First-principles data

[r²SCAN] amorphous indium-zinc oxide (2:1 In:Zn), In atom (with a share of the trapped electrons; neighbours O at 2.11, 2.21, 2.27 and 2.52 Å; nearest metal In at 2.86 Å; 1.65 Å from the defect) at an O vacancy (charge 0; the missing O was bonded to 3 In and 1 Zn; nearest metals In at 1.6 Å, Zn at 1.8 Å, In at 2.0 Å, In at 2.9 Å and In at 3.7 Å) (remark: such values missed their lab check, which had only other elements; a learned potential made the glass; includes a lasting rearrangement of the glass; the sign means little, as η is near 1): ¹¹⁵In quadrupolar coupling constant C_Q = 311 MHz, EFG tensor asymmetry = 0.99
[r²SCAN] amorphous indium-gallium oxide (2:1 In:Ga), In atom (bonded to 5 O and 1 H; to 6 O without the defect; 2.18 Å from the defect) at an O vacancy holding one H (charge +1; as H on metal; the missing O was bonded to 3 In and 1 Ga; nearest metals In at 2.2 Å, In at 2.2 Å, In at 2.2 Å, Ga at 2.3 Å and Ga at 4.0 Å) (remark: such values missed their lab check, which had only other elements; a learned potential made the glass): ¹¹⁵In quadrupolar coupling constant C_Q = -342 MHz, EFG tensor asymmetry = 0.23